Calculated properties

Compound; Symmetry; Functional; Result; expt.
Mo6RuAs; Pm-3; DFT (r2SCAN); calculated Eg 0.00 eV; -
Li5Ca; P6/mmm; DFT (r2SCAN); "crystallographic density Dx 0.82 g cm⁻³; energy relative to the most stable decomposition products 32 meV/atom; cohesive energy 1.64 eV per atom; N(EF) 0.52 per eV per atom"; -
RbNa2B3O6; C2/c; DFT (r2SCAN); "ion-clamped dielectric constant 2.32; lowest optical phonon frequency 42 1/cm; frequency of the highest optical mode at the Γ point (LO–TO splitting included) 1560 1/cm; reciprocal effective permittivity for polarons (1/ε∞ − 1/ε0) 0.311"; -
CsNbO3; C2/m; DFT (r2SCAN); formation enthalpy -2.70 eV per atom; -
Ge2Te3Br4; P-3m1; rev-vdW-DF2; V/N 31.4 A^3/atom; -
PtZnSi; F-43m; DFT (r2SCAN); magnetic moment per atom 0.00 Bohr magnetons per atom; -
Ca3PbF8; Pm-3m; hybrid DFT (HSE06); V/N 14.6 A^3/atom; -
TiAs2O7; C2/c; DFT (r2SCAN); "crystallographic density Dx 4.07 g cm⁻³; energy relative to the most stable decomposition products -47 meV/atom; cohesive energy 4.92 eV per atom"; -
MgNi2Be4; I4/mmm; DFT (r2SCAN); calculated Eg 0.00 eV; -
Hg2GeSe4; I-4; r2SCAN+rVV10; "dimensionless Fröhlich parameter α (electrons) 0.45; Eb of the large electron polaron 6.9 meV; hole Fröhlich coupling constant α 1.06; hole Fröhlich polaron binding energy E_pol 16.5 meV; zero-frequency permittivity ε(0) used in polaron modelling 17.2; mean LO-phonon energy ELO 15 meV"; -
BaSn3; Pm-3m; DFT (PBE); magnetic moment per atom 0.00 Bohr magnetons per atom; -
RbMoO3F; Cm; DFT (r2SCAN); calculated Eg 2.54 eV; -
MgNi4O5; I4/m; DFT (r2SCAN); "crystallographic density Dx 6.21 g cm⁻³; energy relative to the most stable decomposition products 6 meV/atom; cohesive energy 4.99 eV per atom"; -
Th2Al; I4/mcm; r2SCAN+rVV10; magnetic moment per atom 0.00 Bohr magnetons per atom; -
rhombohedral Bi2Te3; R-3m; optB86b-vdW; "crystallographic density Dx 7.59 g cm⁻³; energy relative to the most stable decomposition products -47 meV/atom"; density = 7.8587 g/cm³ (293 K, maximum-melting composition, slightly Bi-rich)
Ba4H4ICl3; P4mm; r2SCAN+rVV10; V/N 24.6 A^3/atom; -
Dy2CuAs2; P63/mmc; DFT (r2SCAN); V/N 20.8 A^3/atom; -
SnSiO4; I41/amd; hybrid DFT (HSE06); formation enthalpy -2.13 eV per atom; -
BaIr2; P6/mmm; r2SCAN+rVV10; magnetic moment per atom 0.00 Bohr magnetons per atom; -
Tl6ZrSi2F18; P-31m; DFT (r2SCAN); "crystallographic density Dx 6.63 g cm⁻³; energy relative to the most stable decomposition products 10 meV/atom; cohesive energy 4.56 eV per atom"; -
SrWO4; P4/nbm; DFT (r2SCAN); calculated lowest direct bandgap 4.29 eV; -
Cd2AuNbF6; P-31m; vdW-DF3-opt2; V/N 15.6 A^3/atom; -
Ta2RuPd2; Immm; DFT (PBE); formation enthalpy -0.36 eV per atom; -
Hf3Zr3TcBi2; P-62m; DFT (r2SCAN); V/N 22.4 A^3/atom; -